The etch step (*O)3Si(OH) + HF(g) + H2O(g) → (*O)2SiF(OH) + *OH + H2O(g) (HF breaking the Si-O back bond, with H2O as the proton's relay) on amorphous SiO2 slab with an areal density of 4.1 OH per nm² (at a site where one Si atom starts bonded to O at 1.60, O at 1.63, O at 1.64, O at 1.64 Å, 1.45 nm² cell) was studied in ωB97M-V//r2SCAN+rVV10 with a CCSD(T) cluster correction (remark: r2SCAN+rVV10 missed its lab check on barriers; a better way to the gas may need less; a higher saddle may lie on the way; one patch of a glass that a learned potential made; one site of one small amorphous model; the surface is metastable, as it has a lower form), where its highest overall barrier between any state and a later state, with the desorption step counted equals 1.26 eV. Within rev-vdW-DF2//r2SCAN+rVV10, the ligand transfer F* + SnCl4 → Cl* + SnFCl3, which hands Cl to a top Al atom (originally bonded to 2 O and 2 F) on fluorinated α-Al2O3(0001), with 10.2 F per nm² (1.37 nm² cell) (remark: r2SCAN+rVV10 missed its lab check on barriers; a higher saddle may lie on the way; no saddle was found; the barrier from the intact adsorbed state is unknown; the starting site has a lower form) is found to have a highest overall barrier between any state and a later state, with the desorption step counted of 0.86 eV.